Ti2Hf3Nb2C7 (Imm2), +1.5% biaxial strain in the (001) plane / MACE-MPA-0 (machine-learned potential) / strain energy: 9.176 meV/atom / mean in-plane normal stress in the tension-positive convention: 8.296 GPa
intermetallic Ag₈Cu₇Al (P3m1), uniaxially strained by +1.5% along [11-20], zero transverse strain / DFT (PBE) / strain energy: 1.183 meV/atom / uniaxial stress (+ tensile, − compressive): 1.929 GPa
Ti3VO8 (C222), -2% uniaxial strain along [100] / PET-OMat-S (machine-learned potential) / strain energy: 2.272 meV/atom / uniaxial stress (+ tensile, − compressive): -3.054 GPa
beta-GeBr₄, +3% equibiaxial strain in (001) / rev-vdW-DF2 / strain energy: 2.365 meV/atom / mean in-plane normal stress in the tension-positive convention: 0.337 GPa